First-principles data

M06-SX predicts that AlLa3S (#221) has a calculated bandgap of 0.00 eV.

DFT-HSE06 gives Lu4Se5S (#2) a calculated bandgap of 1.81 eV.

PET-OMat-S (machine-learned potential) predicts that Ni2Co3Pd (P-6m2) (-0.5% biaxial strain in the (11-20) plane) has a lowest zone-center optical phonon frequency (negative if imaginary) of 69.55 cm⁻¹.

DFT (LDA) gives LaYAuZn (F-43m) a cell volume per atom of 23.2 Å³ per atom.

MACE-MPA-0 (machine-learned potential) gives ZnBa3O (#221) a longitudinal wave speed c_L in a polycrystal of 3.084 km s⁻¹, a transverse elastic wave velocity in the polycrystal of 1.756 km s⁻¹ and a Debye temperature (elastic) of 180.5 K.

DFT-HSE06 predicts that V3HfO8 (#71) has a magnetization M of 0.25 μB/atom.

SG4 predicts that Hg4STeSe2 (Cm) has a K_0 of 45 GPa.

In the lab, unstrained SiC (alpha, wurtzite, P63mc) shows a static permittivity of 10.2 (300 K). r²SCAN+D3(BJ)-ATM gives 8H-carborundum (+3% strain along the [1-100] axis, no transverse cell relaxation) a static dielectric constant κ of 10.0.

r²SCAN-L gives TiZrTe4 (#10) (biaxially strained by +2.4% in the (100) plane) a near-Fermi-level density of states (DOS, window half-width ≈ 0.2 eV) of 0.355 states/eV per atom.

DFT-PBEsol gives Sn4AsBr5 (#12) an arithmetic mean of the Voigt and Reuss shear moduli of 6.60 GPa, an isotropic Young's modulus in the Voigt–Reuss–Hill (VRH) scheme of 16.85 GPa, a highest Γ-point phonon frequency of the simulation cell of 160.5 cm⁻¹, a ν (Hill average) of 0.277, a longitudinal wave speed c_L in a polycrystal of 2.115 km s⁻¹ and a transverse elastic wave velocity in the polycrystal of 1.175 km s⁻¹.

DFT-PBEsol gives CaGeF4 (Amm2) a lowest zone-center optical phonon frequency (negative if imaginary) of 97.59 cm⁻¹, an average high-frequency dielectric constant of 2.897 and a static refractive index n(0) averaged over directions of 1.702.

PBEsol+SOC predicts that Cd2Au2La (#139) has a near-Fermi-level density of states (DOS, window half-width ≈ 0.2 eV) of 0.512 states/eV per atom.

r²SCAN+SOC gives CdAuNi2 (#123) a cell volume per atom of 14.2 Å³ per atom.

DFT-PBEsol gives PdFeRe (#156) (remark: not the ground state; doubtful) a ρ_calc of 14.64 g/cm3, an average nearest-neighbor distance of 2.537 angstrom, a lattice constant a of 2.661 angstrom, a length of lattice vector c of 6.442 angstrom and an average distance from the Pd site to its 12 nearest neighbors of 2.692 angstrom.

DFT (LDA) gives ScBr2Cl (#1) a formation enthalpy of -2.25 eV/atom.

DFT-r2SCAN predicts that wolframite-type gallium orthotantalate (remark: doubtful) has a directionally averaged hole effective mass (harmonic mean) of 2.115 m0.

DFT-r2SCAN predicts that InScCO (#186) has a ρ_calc of 5.586 g/cm3, an average nearest-neighbor distance of 2.181 angstrom, a lattice constant a of 3.421 angstrom, a length of lattice vector c of 11.02 angstrom and an average distance from the In site to its 4 nearest neighbors of 2.206 angstrom.

MACE-MPA-0 (machine-learned potential) predicts that CuAuLi2Te2 (#187) (remark: without LO-TO splitting) has a highest optical phonon frequency at Γ of 230 cm⁻¹.

MACE-MPA-0+D3(BJ) (machine-learned potential) gives Al2InB2N5 (#44) (uniaxial [001] strain of +3%) an energy difference ΔE with respect to the unstrained lattice of 7.870 meV atom⁻¹ and a uniaxial stress (tension positive) of 9.478 GPa.

DFT-r2SCAN predicts that CoV6Se2 (#189) has a cell volume per atom of 13.5 Å³ per atom.

vdW-DF3-opt1 gives GaPtNb (#216) a K_0 of 178 GPa.

MACE-MPA-0 (machine-learned potential) predicts that Ni2TiGe (#194) has an arithmetic mean of the Voigt and Reuss shear moduli of 78.10 GPa, an isotropic Young's modulus in the Voigt–Reuss–Hill (VRH) scheme of 203.5 GPa, a C11 of 298.6 GPa, a C12 of 131.9 GPa, a C13 of 93.24 GPa and a C33 of 314.1 GPa.

DFT-HSE06 predicts that L12 Mn3Ge (#221) (+2.4% strain along the [001] axis, no transverse cell relaxation) (remark: doubtful) has a lowest zone-center optical phonon frequency (negative if imaginary) of 141.9 cm⁻¹.

DD-r²SCANH gives Pb3CdS2Se2 (R3m) a calculated direct band gap of 1.118 eV.

PET-OMat-S (machine-learned potential) predicts that Ca2STe (R3m) has a lattice thermal conductivity (κ_xx + κ_yy + κ_zz)/3 at 300 K of 2.967 W/(m·K), a lattice thermal conductivity κ_⊥ (normal to c) at 300 K of 3.134 W/(m·K), a lattice thermal conductivity parallel to c (300 K) of 2.633 W/(m·K) and an orientation-averaged phonon thermal conductivity at 300 K for isotopically pure material of 3.023 W/(m·K).

DFT-PBEsol predicts that Cs3Au2I (Immm) has a cell volume per atom of 49.1 Å³ per atom.

DFT-HSE06 predicts that PrMnSi (P4/nmm) has a calculated bandgap of 0.00 eV.

r²SCAN+rVV10 predicts that MoF5 (C2/c) has an avg. distance from Mo to its 6 NNs of 1.897 angstrom.

BEEF-vdW predicts that ZrBa2GeO6 (#225) has a calculated bandgap of 3.42 eV.

DFT-HSE06 predicts that Pb4SSe2Te (#123) has a calculated bandgap of 0.57 eV.

DFT-HSE06 predicts that LiCd2AlSe4 (I-4) (at 4 GPa) has a calculated direct band gap of 2.911 eV.

r²SCAN+D3(BJ) gives ZrSnO4 (I41/a) a formation enthalpy of -2.78 eV/atom.